Computed values

Cu4Ni3 (C2/m, No. 12), +1% uniaxial deformation along [010] by GGA-PBE => largest local spin magnetic moment μ_spin 0.175 μB
Mo2SeTe3, sheet, -0.5% uniaxial strain along a shortest lattice vector by WC (remark: doubtful) => IP 5.12 eV
Sn2GeSiO8 (P-4m2, No. 115) by GGA-PBEsol => me* 0.38 m₀
HfZr3S8 (I-42m) by GGA-PBE => unit-cell edge length a 6.246 Å, lattice constant c 12.88 Å, calculated density 4.684 g/cm^3, avg. NN distance rNN 2.520 Å
cubic perovskite NbSrO3 by GGA-PBE => heat of formation -2.84 eV atom⁻¹
WTi4N5 (Immm, No. 71) by GGA-PBEsol => calculated density 7.842 g/cm^3, avg. NN distance rNN 2.099 Å, unit-cell edge length a 2.977 Å, b-axis lattice constant 4.214 Å, lattice constant c 15.03 Å, average nearest-neighbor distance at the 6-coordinate W site 2.135 Å
Co2Rb4Cs2O5 (P42/mnm, No. 136) by PBE+U => mean atomic volume 23.7 Å³ per atom
GaP (P63mc, No. 186), same cell size and shape as GaAs by GGA-PBEsol => lowest zone-centre optic mode frequency (negative when imaginary) 82.33 1/cm